Computed values

PBEsol run on Bi₄F₃N₃ (C2/m) finished: V/N = 16.7 Å3/atom